Calculated properties

When the band of the Si-O stretch of OH bonded to Hf and Si (one mode per cell) at the reacting site after the step Hf-O-H* + Ti(OMe)4 → Hf-O-Ti(OMe)3* + MeOH (earlier: HfCl4 binds at O-H and loses Cl as HCl, then H2O replaces the grafted group's Cl with OH, releasing HCl (three times)) on α-cristobalite SiO2(101) with a single-silanol density of 4.9 nm⁻² (supercell cross-section 1.6 nm²) is calculated with rev-vdW-DF2 (remark: not checked against measurements; the product may have lower forms), the infrared intensity per cell for polarization perpendicular to the surface is 44 km/mol.